HSE predicts that Fe in an interstitial position (Fe_i) in 4H-carborundum (4H polytype, charge 0, spin 1, about C3v symmetry, nucleus: C with 1 Fe at 1.83 Å and 4 Si at 1.84 to 2.05 Å, 1.83 Å from the atom with the most spin) has a ¹³C isotropic hyperfine parameter a_iso of -3.56 MHz, a dipolar ¹³C hyperfine coupling constant T (A∥ = a_iso + 2T) of -4.16 MHz, a local spin population from Voronoi analysis of 0.240 electrons, a local s-channel spin population (PAW-sphere projection) of 0.003 electrons and a PAW-sphere p spin population of the atom of 0.116 electrons.